| formula | symmetry | case | theory | remark | result |
|---|---|---|---|---|---|
| Al2Ga3BAs6 | P3m1 | biaxially strained by +1.6% in the (0001) plane | HSE06 hybrid DFT | - | calculated band gap 0.58 eV |
| Sc6ZnGeN8 | P-42m | - | PET-OMAD-S (machine-learned potential) | - | bulk modulus K 144 GPa |
| Heusler Co2MnSi | Fm-3m | biaxially strained by +0.5% in the (001) plane | DFT (PBEsol) | without LO-TO splitting | highest phonon wavenumber at q = 0 (without LO–TO splitting) 323 1/cm |
| InZrLu2O | P4/mmm | in the Y2ZrInO lattice | HSEsol+SOC | - | calculated band gap 0.00 eV |
| CdHgZn2S4 | Cm | - | SevenNet-0 (machine-learned potential) | - | cell volume per atom 23.3 Å³ per atom |
| MgInSc2Ni | Cmcm | - | MACE-MPA-0 (machine-learned potential) | - | cell volume per atom 20.1 Å³ per atom |
| CuRbCs4O2Se | P4/mmm | - | MACE-MPA-0 (machine-learned potential) | - | E_form -1.08 eV atom⁻¹ |
| HgMoO4 | C2/c | +2.4% uniaxial strain along [100] | r2SCAN meta-GGA | - | static dielectric constant ε0 12.7 |